Calculated properties

Formula & System & Theory & Remark & Energy of the transition state less that on the clean surface, both relative to the gas [eV] \\
\hline
reaction Ru(cymene)(tmm)* + O* → Ru(cymene)* + CH2C(CH2)CH2O* on Ru(0001) precovered with 7.5 O per nm² & 1.59 nm² cell, cymene: p-cymene, tmm: trimethylenemethane & r2SCAN+rVV10//rev-vdW-DF2 & the same calculation in rev-vdW-DF2 missed its lab check on clean surfaces' barriers; the clean surface's value is doubtful; only an estimate, as no saddle converged; the clean surface's cell may differ in width & 0.65 \\
reaction MoH2Cp2* + H* → MoHCp2* + H2* on Mo(110) precovered with 4.6 H per nm² & 1.75 nm² cell & optB88-vdW//rev-vdW-DF2 & the same calculation in rev-vdW-DF2 missed its lab check on clean surfaces' barriers; only an estimate, as no saddle converged; the clean surface's value is doubtful; the clean surface's cell may differ in width & -0.72 \\